Calculated properties

crystal; symmetry; system; functional; remark; metastable E(3-/4-) - E_VBM [eV]; metastable E_CBM - E(3-/4-) [eV]
polar orthorhombic HfO2; Pca21; Sr-for-Hf substitution neighboring a Ta-for-Hf substitution; HSE06; some electrons of Sr_Hf–Ta_Hf(-4) may be the host's own; 5.35; 0.73